Simulation summary

r2SCAN+D4 predicts that CsLi3F4 (space group Pm-3m) (remark: doubtful: it includes the strain energy of another functional's geometry) has an energy of mixing from LiF and CsF in the Fm-3m structure of 672.5 meV/atom.